DFT results

compound & space group & system & theory & remark & substitution energy [eV] \\
\hline
SnSi$_4$C$_5$ & R3m & P substitutional on Si (site 3 of 4), 1 in every 16 substituted & GGA-PBEsol & doubtful & 1.62 \\
InPS$_4$ & I$\bar{4}$ & Si substitutional on P, 1 in every 5 substituted & PET-OMAD-S (machine-learned potential) & - & -0.51 \\